First-principles data

Task: estimate the detailed balance with unit sticking on RPBE//rev-vdW-DF2 result for cyclo[CH2CH2CH2CHCH] adsorbed on Ir(211) (remark: the same calculation in rev-vdW-DF2 missed its lab check on binding energies).
Answer: log10(k_des/s⁻¹) at 200 °C 7.0, log10(k_des/s⁻¹) at 300 °C 8.8 and log10(k_des/s⁻¹) at 400 °C 10.1

Task: estimate the detailed balance with unit sticking on optB88-vdW//rev-vdW-DF2 result for SiH2Cl2 adsorbed on Si-terminated CoSi2(111) (remark: the same calculation in rev-vdW-DF2 missed its lab check on binding energies).
Answer: log10(k_des/s⁻¹) at 200 °C 11.6, log10(k_des/s⁻¹) at 300 °C 12.2 and log10(k_des/s⁻¹) at 400 °C 12.6

Q: What does detailed balance with unit sticking on rev-vdW-DF2 give for SiH3OC(CF3)(CHC(CF3)(O)) adsorbed on the Rh(211) surface (remark: this method missed its lab check on binding energies; some starts fell apart, so it may be short-lived)?
A: The log10(k_des/s⁻¹) at 200 °C is -6.2, the log10(k_des/s⁻¹) at 300 °C is -1.8 and the log10(k_des/s⁻¹) at 400 °C is 1.2.

Task: estimate the detailed balance with unit sticking on r2SCAN+rVV10//rev-vdW-DF2 result for NbF5 on Si-terminated NbSi2(10-12) (remark: the same calculation in rev-vdW-DF2 missed its lab check on binding energies).
Answer: log10(k_des/s⁻¹) at 200 °C 7.4, log10(k_des/s⁻¹) at 300 °C 9.1 and log10(k_des/s⁻¹) at 400 °C 10.3

Task: estimate the detailed balance with unit sticking on rev-vdW-DF2 result for Al(N(CH3)2)2I on Al-terminated Al3Ta(110) (remark: this method missed its lab check on binding energies).
Answer: log10(k_des/s⁻¹) at 200 °C -13.2, log10(k_des/s⁻¹) at 300 °C -7.4 and log10(k_des/s⁻¹) at 400 °C -3.4

Task: estimate the detailed balance with unit sticking on r2SCAN+rVV10//rev-vdW-DF2 result for W(C6H6)2 surface species on an WSi2(112) slab (tetragonal, Si-terminated) (remark: the same calculation in rev-vdW-DF2 missed its lab check on binding energies).
Answer: log10(k_des/s⁻¹) at 200 °C 3.4, log10(k_des/s⁻¹) at 300 °C 5.8 and log10(k_des/s⁻¹) at 400 °C 7.4

Task: estimate the detailed balance with unit sticking on r2SCAN+rVV10//rev-vdW-DF2 result for RhF3/RhAl(110) with mixed Al/Rh termination (remark: the same calculation in rev-vdW-DF2 missed its lab check on binding energies; some starts fell apart, so it may be short-lived).
Answer: log10(k_des/s⁻¹) at 200 °C -35.6, log10(k_des/s⁻¹) at 300 °C -26.2 and log10(k_des/s⁻¹) at 400 °C -19.7

Q: What does detailed balance with unit sticking on optB88-vdW//rev-vdW-DF2 give for C2H2/NiAl(110) with mixed Al/Ni termination (remark: the same calculation in rev-vdW-DF2 missed its lab check on binding energies)?
A: The log10(k_des/s⁻¹) at 200 °C is -4.3, the log10(k_des/s⁻¹) at 300 °C is -0.6 and the log10(k_des/s⁻¹) at 400 °C is 2.0.

Q: What does detailed balance with unit sticking on optB88-vdW//rev-vdW-DF2 give for CH2NH on Si-terminated C54-TiSi2(111) (remark: the same calculation in rev-vdW-DF2 missed its lab check on binding energies)?
A: The log10(k_des/s⁻¹) at 200 °C is 0.3, the log10(k_des/s⁻¹) at 300 °C is 3.4 and the log10(k_des/s⁻¹) at 400 °C is 5.5.

Task: estimate the detailed balance with unit sticking on rev-vdW-DF2 result for Ru(CO)4 adsorbed on Al-terminated RuAl(100) (remark: this method missed its lab check on binding energies).
Answer: log10(k_des/s⁻¹) at 200 °C -14.6, log10(k_des/s⁻¹) at 300 °C -9.0 and log10(k_des/s⁻¹) at 400 °C -5.1

Q: What does detailed balance with unit sticking on rev-vdW-DF2 give for AlCl3 on Al-terminated Al3Ti(110) (remark: this method missed its lab check on binding energies)?
A: The log10(k_des/s⁻¹) at 200 °C is -4.8, the log10(k_des/s⁻¹) at 300 °C is -1.2 and the log10(k_des/s⁻¹) at 400 °C is 1.4.

Q: What does detailed balance with unit sticking on r2SCAN+rVV10//rev-vdW-DF2 give for NHNH adsorbed on N/Ti-terminated TiN(100) (remark: the same calculation in rev-vdW-DF2 missed its lab check on binding energies)?
A: The log10(k_des/s⁻¹) at 200 °C is -6.7, the log10(k_des/s⁻¹) at 300 °C is -2.6 and the log10(k_des/s⁻¹) at 400 °C is 0.2.

Task: estimate the detailed balance with unit sticking on r2SCAN+rVV10//rev-vdW-DF2 result for Ni(acac)2 adsorbed on Ni/Si-terminated NiSi(111) (acac: acetylacetonate) (remark: the same calculation in rev-vdW-DF2 missed its lab check on binding energies; an adsorbed state has a lower form, perhaps behind a barrier).
Answer: log10(k_des/s⁻¹) at 200 °C -10.2, log10(k_des/s⁻¹) at 300 °C -4.9 and log10(k_des/s⁻¹) at 400 °C -1.3

Q: What does detailed balance with unit sticking on rev-vdW-DF2 give for AlBr3 adsorbed on Mo(111) (remark: this method missed its lab check on binding energies; some starts fell apart, so it may be short-lived)?
A: The log10(k_des/s⁻¹) at 200 °C is -26.8, the log10(k_des/s⁻¹) at 300 °C is -19.2 and the log10(k_des/s⁻¹) at 400 °C is -13.9.

Q: What does detailed balance with unit sticking on optB88-vdW//rev-vdW-DF2 give for atomic Br adsorbed on Al-terminated γ-TiAl(110) (remark: the same calculation in rev-vdW-DF2 missed its lab check on binding energies)?
A: The log10(k_des/s⁻¹) at 200 °C is -19.1, the log10(k_des/s⁻¹) at 300 °C is -13.3 and the log10(k_des/s⁻¹) at 400 °C is -9.3.

Task: estimate the detailed balance with unit sticking on rev-vdW-DF2 result for AlH3(N(CH3)3) adsorbed on Al-terminated θ-CuAl2(001) (remark: this method missed its lab check on binding energies).
Answer: log10(k_des/s⁻¹) at 200 °C -0.1, log10(k_des/s⁻¹) at 300 °C 3.0 and log10(k_des/s⁻¹) at 400 °C 5.1

Q: What does detailed balance with unit sticking on RPBE//rev-vdW-DF2 give for C2H2 adsorbed on Cu(111) (remark: the same calculation in rev-vdW-DF2 missed its lab check on binding energies)?
A: The log10(k_des/s⁻¹) at 200 °C is 9.2, the log10(k_des/s⁻¹) at 300 °C is 10.5 and the log10(k_des/s⁻¹) at 400 °C is 11.4.

Task: estimate the detailed balance with unit sticking on RPBE//rev-vdW-DF2 result for CH3NH2 adsorbed on Ni-terminated δ-Ni2Si(100) (axes b < a < c) (remark: the same calculation in rev-vdW-DF2 missed its lab check on binding energies).
Answer: log10(k_des/s⁻¹) at 200 °C 8.2, log10(k_des/s⁻¹) at 300 °C 9.6 and log10(k_des/s⁻¹) at 400 °C 10.5

Q: What does detailed balance with unit sticking on rev-vdW-DF2 give for PH3 adsorbate on IrSi(011) with Si termination, indexed with axes b < a < c (remark: this method missed its lab check on binding energies)?
A: The log10(k_des/s⁻¹) at 200 °C is 4.4, the log10(k_des/s⁻¹) at 300 °C is 6.4 and the log10(k_des/s⁻¹) at 400 °C is 7.8.

Task: estimate the detailed balance with unit sticking on rev-vdW-DF2 result for SiBr2Cl2 adsorbed on the Si-terminated TiSi(210) surface (b < c < a) (remark: this method missed its lab check on binding energies).
Answer: log10(k_des/s⁻¹) at 200 °C 9.8, log10(k_des/s⁻¹) at 300 °C 11.0 and log10(k_des/s⁻¹) at 400 °C 11.8

Task: estimate the detailed balance with unit sticking on rev-vdW-DF2 result for cyclo[CH2CH2CH2CH2CH2] adsorbed on the mixed Ru/Si-terminated (110) surface of CsCl-type RuSi (remark: this method missed its lab check on binding energies).
Answer: log10(k_des/s⁻¹) at 200 °C 10.6, log10(k_des/s⁻¹) at 300 °C 11.5 and log10(k_des/s⁻¹) at 400 °C 12.2

Task: estimate the detailed balance with unit sticking on optB88-vdW//rev-vdW-DF2 result for AlH2I adsorbed on Al/Co-terminated CoAl(110) (remark: the same calculation in rev-vdW-DF2 missed its lab check on binding energies; some starts fell apart, so it may be short-lived).
Answer: log10(k_des/s⁻¹) at 200 °C -19.6, log10(k_des/s⁻¹) at 300 °C -13.4 and log10(k_des/s⁻¹) at 400 °C -9.1

Q: What does detailed balance with unit sticking on rev-vdW-DF2 give for SiH3Br surface species on an MoSi2(112) slab (tetragonal, Si-terminated) (remark: this method missed its lab check on binding energies)?
A: The log10(k_des/s⁻¹) at 200 °C is 11.6, the log10(k_des/s⁻¹) at 300 °C is 12.2 and the log10(k_des/s⁻¹) at 400 °C is 12.5.

Task: estimate the detailed balance with unit sticking on optB88-vdW//rev-vdW-DF2 result for CH2NH on (010)-oriented ScSi with a mixed Sc/Si terminating layer (crystal axes chosen so that c < a < b) (remark: the same calculation in rev-vdW-DF2 missed its lab check on binding energies).
Answer: log10(k_des/s⁻¹) at 200 °C -2.3, log10(k_des/s⁻¹) at 300 °C 1.0 and log10(k_des/s⁻¹) at 400 °C 3.3